compound & symmetry & case & method & distance from the Mo atom to its nearest neighbour, Sb (charge +1) [Å] & displacement of the Mo atom from the lattice site (charge +1) [Å] & distance from the Mo atom to its nearest neighbour, Sb (charge 0) [Å] & displacement of the Mo atom from the lattice site (charge 0) [Å] & distance from the Mo atom to its nearest neighbour, Sb (charge -1) [Å] & displacement of the Mo atom from the lattice site (charge -1) [Å] \\
\hline
tetragonal ordered Ga0.5Al0.5Sb & P-4m2 & Mo(Ga) defect, an ordered alloy & DFT-HSE06 & 2.67 & 0.06 & 2.70 & 0.14 & 2.72 & 0.05 \\